Calculated properties

Ta at the Σ9 (114)[1-10] symmetric tilt grain boundary in fcc Ir, substituting for Ir 1.8 Å from the boundary plane, one solute atom per 1.25 nm² by r2SCAN (remark: this method missed its lab check) -> segregation energy ΔE_seg from a bulk Ir substitutional site (negative if bound) -0.21 eV
Mg at the Ir(111)/TiN(111) coincidence interface with Ti-terminated TiN, solute at the most compressed of the Ir sites, 1.02 nm² of interface per solute, matching 16:13 surface unit cells, rotated 13.9°, TiN at 0.8% and 0.8% strain by r2SCAN (remark: not checked against measurements; an idealized interface, with no sites tried inside the TiN) -> segregation energy ΔE_seg from a bulk Ir substitutional site (negative if bound) 0.05 eV